Simulation summary

| Crystal | Symmetry | Theory | Result |
|---|---|---|---|
| NaO6VW | P1, triclinic | at 0 K, r²SCAN | max. clamped EO coefficient r_ij 71.97 pm/V; clamped n³r along the optimal direction 907.7 pm/V; largest clamped electro-optic figure of merit n³r/ε with ε along the field 22.45 pm/V |
| CsIO6W | Pna21, orthorhombic | at 0 K, r²SCAN | max. clamped EO coefficient r_ij 23.25 pm/V; maximum clamped electro-optic figure of merit n³r 174.3 pm/V; maximum clamped electro-optic figure of merit n³r/ε (ε along the field) 7.69 pm/V |
| elpasolite-type AlF6H8N2Na | - | at 0 K, the Pockels tensor | max. clamped EO coefficient r_ij 0.00 pm/V; largest clamped electro-optic figure of merit n³r/ε with ε along the field 0.00 pm/V; clamped n³r along the optimal direction 0.0 pm/V |
| B2S4Sr | Cc, monoclinic | at 0 K, r²SCAN | max. clamped EO coefficient r_ij 5.11 pm/V; clamped n³r along the optimal direction 49.4 pm/V; largest clamped electro-optic figure of merit n³r/ε with ε along the field 4.88 pm/V |
| ferroelectric LiO3Ta | R3c, rhombohedral | at 0 K, r²SCAN | max. clamped EO coefficient r_ij 25.11 pm/V; clamped n³r along the optimal direction 251.8 pm/V; largest clamped electro-optic figure of merit n³r/ε with ε along the field 7.57 pm/V |
| B2Mo3O12 | Cm, monoclinic | at 0 K, r²SCAN | max. clamped EO coefficient r_ij 9.66 pm/V; clamped n³r along the optimal direction 84.9 pm/V; largest clamped electro-optic figure of merit n³r/ε with ε along the field 9.03 pm/V |
| B2F2O3Sn | P31m, trigonal | at 0 K, r²SCAN | max. clamped EO coefficient r_ij 4.90 pm/V; clamped n³r along the optimal direction 27.8 pm/V; largest clamped electro-optic figure of merit n³r/ε with ε along the field 3.40 pm/V |
| cubic Na3PSe4 | I-43m | at 0 K, r²SCAN | max. clamped EO coefficient r_ij 4.32 pm/V; clamped n³r along the optimal direction 44.0 pm/V; largest clamped electro-optic figure of merit n³r/ε with ε along the field 3.87 pm/V |
| AlAsO4 | P3121 | at 0 K, r²SCAN | max. clamped EO coefficient r_ij 0.67 pm/V; clamped n³r along the optimal direction 2.7 pm/V; largest clamped electro-optic figure of merit n³r/ε with ε along the field 0.55 pm/V |
| α-BiB3O6 | C2 | at 0 K, r²SCAN | max. clamped EO coefficient r_ij 5.40 pm/V; maximum clamped electro-optic figure of merit n³r 34.0 pm/V; maximum clamped electro-optic figure of merit n³r/ε (ε along the field) 4.31 pm/V |
| FO2RbSe | Cm, monoclinic | at 0 K, r²SCAN | max. clamped EO coefficient r_ij 17.77 pm/V; maximum clamped electro-optic figure of merit n³r 82.7 pm/V; maximum clamped electro-optic figure of merit n³r/ε (ε along the field) 8.34 pm/V |
| AgAlCl4 | Pmn21, orthorhombic | at 0 K, r²SCAN | max. clamped EO coefficient r_ij 4.10 pm/V; maximum clamped electro-optic figure of merit n³r 20.8 pm/V; largest clamped electro-optic figure of merit n³r/ε with ε along the field 2.72 pm/V |
| GaLiSiTe4 | I-4, tetragonal | at 0 K, r²SCAN+rVV10 | max. clamped EO coefficient r_ij 7.31 pm/V; maximum clamped electro-optic figure of merit n³r 160.9 pm/V; maximum clamped electro-optic figure of merit n³r/ε (ε along the field) 16.35 pm/V |
| InKSiTe4 | I-4, tetragonal | at 0 K, r²SCAN | max. clamped EO coefficient r_ij 5.24 pm/V; maximum clamped electro-optic figure of merit n³r 86.0 pm/V; largest clamped electro-optic figure of merit n³r/ε with ε along the field 9.21 pm/V |
| BrHIRb | Ima2, orthorhombic | at 0 K, r²SCAN+rVV10 | max. clamped EO coefficient r_ij 4.39 pm/V; maximum clamped electro-optic figure of merit n³r 25.8 pm/V; maximum clamped electro-optic figure of merit n³r/ε (ε along the field) 3.13 pm/V |
| HfO3Pb | R3c, rhombohedral | at 0 K, r²SCAN | max. clamped EO coefficient r_ij 14.24 pm/V; clamped n³r along the optimal direction 177.2 pm/V; largest clamped electro-optic figure of merit n³r/ε with ε along the field 3.91 pm/V |